PET-MAD-S 1.6 (machine-learned potential) gives BaAl2C2 (#164) a c44 of 78.64 GPa, a νH of 0.173, an isotropic aggregate VP of 6.929 km/s, a polycrystalline shear wave velocity of 4.355 km/s and a Debye temperature from elastic constants of 574.8 K.

PET-OMat-S (machine-learned potential) predicts that Pt2AgCu5 (#123) has a c44 of 80.21 GPa, a νH of 0.357, an isotropic aggregate VP of 4.228 km/s, a polycrystalline shear wave velocity of 1.993 km/s and a Debye temperature from elastic constants of 280.0 K.

PBEsol gives InAgZn (P-6m2) a c44 of -6.19 GPa.

HSE06 predicts that SrCaAuSb (#216) has a c44 of 17.54 GPa, a νH of 0.263, an isotropic aggregate VP of 3.403 km/s, a polycrystalline shear wave velocity of 1.930 km/s and a Debye temperature from elastic constants of 208.3 K.

MACE-MPA-0 (machine-learned potential) predicts that La2IrAg (#123) has a c44 of 19.14 GPa, a νH of 0.371, an isotropic aggregate VP of 3.256 km/s, a polycrystalline shear wave velocity of 1.474 km/s and a Debye temperature from elastic constants of 169.3 K.

PET-OMAD-S (machine-learned potential) gives TaMo3 (P4/mmm) a c44 of 67.80 GPa, a νH of 0.343, an isotropic aggregate VP of 5.341 km/s, a polycrystalline shear wave velocity of 2.614 km/s and a Debye temperature from elastic constants of 348.1 K.

PBEsol predicts that ordered Sc0.875Ga0.125N (#139) has a c44 of 164.8 GPa, a νH of 0.204, an isotropic aggregate VP of 9.450 km/s, a polycrystalline shear wave velocity of 5.764 km/s and a Debye temperature from elastic constants of 853.0 K.

PBEsol gives Ti2NbZn (#225) a c44 of 61.27 GPa, a Drude ħω_p (rms average over x, y and z) of 3.986 eV, a (ρλ)_avg over directions of 10.21 10⁻¹⁶ Ω m², a νH of 0.368, an isotropic aggregate VP of 5.330 km/s and a polycrystalline shear wave velocity of 2.438 km/s.

PET-OMat-S (machine-learned potential) predicts that In2GaN2As (P3m1) has a c44 of 23.18 GPa, a νH of 0.343, an empirical Vickers hardness estimate of 4.459 GPa, an isotropic aggregate VP of 4.519 km/s, a polycrystalline shear wave velocity of 2.208 km/s and a Debye temperature from elastic constants of 279.8 K.

PET-OMat-S+D3(BJ) (machine-learned potential) predicts that KNa2Au3BiSb (#160) has a c44 of 17.66 GPa, a νH of 0.325, an isotropic aggregate VP of 2.435 km/s, a polycrystalline shear wave velocity of 1.241 km/s and a Debye temperature from elastic constants of 140.5 K.

PBEsol predicts that ordered InP0.75Sb0.25 (#160) has a c44 of 23.51 GPa, a νH of 0.303, an empirical Vickers hardness estimate of 3.977 GPa, an isotropic aggregate VP of 4.284 km/s, a polycrystalline shear wave velocity of 2.277 km/s and a Debye temperature from elastic constants of 250.9 K.

BLYP predicts that K2NaRhH6 (#164) has a c44 of 4.22 GPa, a νH of 0.223, an isotropic aggregate VP of 3.500 km/s, a polycrystalline shear wave velocity of 2.091 km/s and a Debye temperature from elastic constants of 263.5 K.

PET-OMAD-S (machine-learned potential) predicts that Zr2S (P-3m1) has a c44 of 65.96 GPa, a νH of 0.307, an isotropic aggregate VP of 5.529 km/s, a polycrystalline shear wave velocity of 2.920 km/s and a Debye temperature from elastic constants of 360.4 K.

PBEsol gives Zn4Bi2IBr (#82) a c44 of 14.59 GPa, a νH of 0.335, an isotropic aggregate VP of 2.733 km/s, a polycrystalline shear wave velocity of 1.361 km/s and a Debye temperature from elastic constants of 145.7 K.

PBEsol gives BeCd2Hg3Te6 (#156) a c44 of 13.58 GPa, a νH of 0.347, an isotropic aggregate VP of 3.024 km/s, a polycrystalline shear wave velocity of 1.463 km/s and a Debye temperature from elastic constants of 153.7 K.

MACE-MPA-0+D3(BJ) (machine-learned potential) gives InGaSSe (#186) a c44 of 10.39 GPa and a νH of 0.259.